DFT results

tetragonal W₇Nb [P4̄m2, no. 115] by r2SCAN+SOC => electronic DOS in a window of about ±0.2 eV centered on the Fermi energy 0.376 states/eV per atom
cubic CsSrWNbO₆ [F4̄3m, no. 216] by DFT-PBE => electronic DOS in a window of about ±0.2 eV centered on the Fermi energy 0.252 states/eV per atom
cubic CuZn [Pm3̄m, no. 221], using the AuZn cell parameters by DFT-r2SCAN => electronic DOS in a window of about ±0.2 eV centered on the Fermi energy 0.271 states/eV per atom, average Fermi velocity 13.58 10⁵ m/s
orthorhombic TaNbC₂ [Pmc2₁, no. 26], using the TaNbN₂ cell parameters by revPBE => electronic DOS in a window of about ±0.2 eV centered on the Fermi energy 0.593 states/eV per atom
ZrPtGeSi [Pm] by DFT-PBEsol => electronic DOS in a window of about ±0.2 eV centered on the Fermi energy 0.505 states/eV per atom
monoclinic Pt₃CoGeSi₃ [Pm, no. 6], using the Pt₃PdGeSi₃ cell parameters by DFT-PBEsol => electronic DOS in a window of about ±0.2 eV centered on the Fermi energy 0.304 states/eV per atom
trigonal Zr₂NbO₆ [P3̄m1, no. 164] by LAK => electronic DOS in a window of about ±0.2 eV centered on the Fermi energy 0.669 states/eV per atom
trigonal TaMoS₃Se [P3m1, no. 156] by DFT (LDA) => electronic DOS in a window of about ±0.2 eV centered on the Fermi energy 0.440 states/eV per atom
tetragonal ZrCuInBi [P4/nmm, no. 129], (001) in-plane biaxial strain of -2% by DFT-PBE => electronic DOS in a window of about ±0.2 eV centered on the Fermi energy 0.384 states/eV per atom, strain energy 9.084 meV per atom
rhombohedral HfTiS₄ [R3̄m, no. 166] by DFT-PBEsol => electronic DOS in a window of about ±0.2 eV centered on the Fermi energy 0.412 states/eV per atom
hexagonal VMoS₂Se₂ [P6̄m2, no. 187], at 1.5 GPa by DFT (LDA) => electronic DOS in a window of about ±0.2 eV centered on the Fermi energy 0.537 states/eV per atom, maximum local spin moment 0.000 Bohr magnetons, spin polarization P close to the Fermi level -5.88 %
trigonal TaNbMo₂P₄ [P3m1, no. 156] by DFT-r2SCAN => electronic DOS in a window of about ±0.2 eV centered on the Fermi energy 0.435 states/eV per atom
orthorhombic Nb₂CuAl [Pmmm, no. 47], +2% (001) biaxial strain, out-of-plane dimension fixed by WC => electronic DOS in a window of about ±0.2 eV centered on the Fermi energy 0.688 states/eV per atom, average Fermi velocity 3.680 10⁵ m/s, strain energy 13.53 meV per atom, half-trace of the in-plane stress tensor (compression negative) 6.640 GPa
trigonal HfTiNb₂C₂N₂ [P3m1, no. 156] by DFT-r2SCAN => electronic DOS in a window of about ±0.2 eV centered on the Fermi energy 0.203 states/eV per atom
rhombohedral MgAl [R3̄m, no. 166], under uniaxial strain of +1.5% in the [11̄00] direction, other dimensions fixed by PBE+D3(BJ) => electronic DOS in a window of about ±0.2 eV centered on the Fermi energy 0.412 states/eV per atom, average Fermi velocity 11.77 10⁵ m/s
Sn5Si3 [P3m1], at 2 GPa by DFT-PBEsol => electronic DOS in a window of about ±0.2 eV centered on the Fermi energy 0.483 states/eV per atom
monoclinic IrPtNi₂Si₄ [Pm, no. 6], (100) in-plane biaxial strain of -1% by DFT-PBE => electronic DOS in a window of about ±0.2 eV centered on the Fermi energy 0.271 states/eV per atom, strain energy 2.371 meV per atom, half-trace of the in-plane stress tensor (compression negative) -2.704 GPa
monoclinic elemental selenium (Se) [C2/m, no. 12], at 4.5 GPa by WC (remark: doubtful) => electronic DOS in a window of about ±0.2 eV centered on the Fermi energy 0.132 states/eV per atom
VTeSe, atomically thin sheet by DFT-PBEsol => electronic DOS in a window of about ±0.2 eV centered on the Fermi energy 0.514 states/eV per atom, spin polarization P close to the Fermi level -4.23 %, maximum local spin moment 0.701 Bohr magnetons
tetragonal Hf₂Pd [I4/mmm, no. 139] by DFT-PBEsol => electronic DOS in a window of about ±0.2 eV centered on the Fermi energy 0.651 states/eV per atom
tetragonal RuNiGaAl [P4mm, no. 99], (001) in-plane biaxial strain of -3% by DFT-PBEsol => electronic DOS in a window of about ±0.2 eV centered on the Fermi energy 0.370 states/eV per atom, average Fermi velocity 5.203 10⁵ m/s, strain energy 22.93 meV per atom, half-trace of the in-plane stress tensor (compression negative) -9.772 GPa
B1 niobium(IV) carbide by vdW-DF-cx => electronic DOS in a window of about ±0.2 eV centered on the Fermi energy 0.373 states/eV per atom, average Fermi velocity 7.944 10⁵ m/s, shear modulus (VRH average) 205.1 GPa, modulus of elasticity (Hill average) 505.6 GPa, C11 694.5 GPa, C12 125.9 GPa; vs measured: shear modulus 200 GPa (cubic, 293 K), Young's modulus 580 GPa, C11 620 GPa (rock salt, single crystal), C12 200 GPa (rock salt, single crystal)
tetragonal NaGa₂ [I4/mmm, no. 139] by DFT-r2SCAN => electronic DOS in a window of about ±0.2 eV centered on the Fermi energy 0.255 states/eV per atom, average Fermi velocity 10.15 10⁵ m/s
MgEr [Pm-3m] by DFT-r2SCAN => electronic DOS in a window of about ±0.2 eV centered on the Fermi energy 2.414 states/eV per atom, average Fermi velocity 1.499 10⁵ m/s, spin polarization P close to the Fermi level -56.23 %, maximum local spin moment 2.782 Bohr magnetons
trigonal AuCuSn₂ [P3̄m1, no. 164] by TPSS => electronic DOS in a window of about ±0.2 eV centered on the Fermi energy 0.319 states/eV per atom, average Fermi velocity 11.52 10⁵ m/s
orthorhombic PdSn [Pnma, no. 62] by PW91 => electronic DOS in a window of about ±0.2 eV centered on the Fermi energy 0.240 states/eV per atom
Cs3Bi2 [C2/c], +1% uniaxial strain along [100] by DFT-r2SCAN => electronic DOS in a window of about ±0.2 eV centered on the Fermi energy 1.178 states/eV per atom
trigonal Ge₂SSe₃ [P3m1, no. 156] by optB88-vdW => electronic DOS in a window of about ±0.2 eV centered on the Fermi energy 0.246 states/eV per atom
rhombohedral HfNb [R3̄m, no. 166] by DFT-PBE => electronic DOS in a window of about ±0.2 eV centered on the Fermi energy 1.418 states/eV per atom, average Fermi velocity 4.927 10⁵ m/s
trigonal WHfTe₄ [P3m1, no. 156], at 6 GPa by DFT (LDA) => electronic DOS in a window of about ±0.2 eV centered on the Fermi energy 0.357 states/eV per atom
hexagonal AgCu₃InBi [P6̄m2, no. 187] by DFT-r2SCAN => electronic DOS in a window of about ±0.2 eV centered on the Fermi energy 0.313 states/eV per atom
monoclinic Ti₄NbN₅ [C2/m, no. 12], (010) in-plane biaxial strain of +2% by DFT (LDA) => electronic DOS in a window of about ±0.2 eV centered on the Fermi energy 0.446 states/eV per atom